Computed values

1. C16H8O8Th in C2/c: r²SCAN+rVV10 shifted to the HSE06 gap refractive index at long wavelengths 1.71, electronic permittivity 2.92, refractive index at 589 nm 1.76, birefringence at long wavelengths 0.193, birefringence at 589 nm 0.210, Abbe number 18
2. LaSc2Zn9 in R-3m: r2SCAN meta-GGA reflectance (450 nm) 51 %, reflectance (550 nm) 54 %, reflectance (633 nm) 58 %, reflectance (650 nm) 59 %
3. La₂Pd₄AgSn₃ in P4̄m2, no. 115: r2SCAN meta-GGA interband ε2 (3 eV) 8.8, interband ε2 (5 eV) 6.5
4. lithium chromate(V) in P2₁2₁2₁, no. 19: HSE06 hybrid DFT sizes of the largest moments within atomic spheres (Cr) 0.79 μB
5. Nb₃V₂W₂ in C2/m, no. 12: r2SCAN meta-GGA plasma frequency 6.12 eV, rms Fermi velocity 4.62 ×10⁵ m/s, resistivity times mean free path 6.54 ×10⁻¹⁶ Ω m², lowest plasma frequency 4.88 eV, highest plasma frequency 7.22 eV, resistivity times mean free path along best axis 4.65 ×10⁻¹⁶ Ω m²
6. Rb₃LaY₂Te₆ in C2/m, no. 12: r²SCAN+rVV10 gap slope with pressure -75.7 meV/GPa, calculated gap slope with log volume 2.31 eV, calculated least direct gap slope with log volume 0.98 eV, hydrostatic bulk modulus 30.5 GPa
7. Al2Ge2O7 in C2/m: HSE06 hybrid DFT calculated band gap 5.70 eV
8. YRh₃As in I4mm, no. 107: r2SCAN meta-GGA resistivity times mean free path along worst axis 18.7 ×10⁻¹⁶ Ω m²